DFT results

Ru(0001) (clean surface), tetrakis(ethylmethylamido)hafnium adsorbed on a full inhibitor layer of butanethiol (bound by BuSH → C4H9S* + ½ H2; 5.7 per nm²), less one molecule per cell,, 1.57 nm² cell | r2SCAN+rVV10 | shortest H···H distance between the molecule and an inhibitor 2.24 Å | height of the precursor Hf atom above the topmost heavy atom of the undisturbed layer 3.2 Å | net Bader charge on the adsorbed molecule 0.01 e
bare W(110), tetrakis(dimethylamido)hafnium adsorbed on a full inhibitor layer of hexanethiol (bound by HexSH → C6H13S* + ½ H2; 6.1 per nm²), less one molecule per cell,, 1.48 nm² cell | r2SCAN+rVV10 (remark: the reference layer relaxed to a lower form) | shortest H···H distance between the molecule and an inhibitor 2.07 Å | height of the precursor Hf atom above the topmost heavy atom of the undisturbed layer 2.6 Å | net Bader charge on the adsorbed molecule 0.02 e